r2SCAN + defect scattering theory run on PtAl2 (Fm-3m), off-center C on Al's site (remark: not checked against measurements) finished: residual resistivity per atomic percent in the dilute limit = 8.55 μΩ cm per at.%
PBEsol ΔSCF on HSE06 geometries run on HfO2 (orthorhombic, (100) orientation) on SiO2 (amorphous), Si atom (bonded to 4 O at 1.58 to 1.62 Å; 6.0 Å from the defect's centre; 3.4 Å into the amorphous SiO2 from the interface) at interstitial O (charge 0; 6.2 Å into the amorphous SiO2 from the interface) in a stack (remark: atoms' shifts narrowly missed their lab check; one small model of the interface; the frozen core made Si's shifts 12% too large in test molecules) finished: core-level shift (CLS) of Si 2p from its mean binding energy inside the pristine (defect-free) amorphous SiO2 = 0.08 eV, initial-state Si 2p CLS vs. the mean line of the defect-free a-SiO2 interior = 0.13 eV, Si 2p binding energy shift arising from final-state effects, relative to the average line inside the amorphous SiO2 in the absence of the defect = -0.05 eV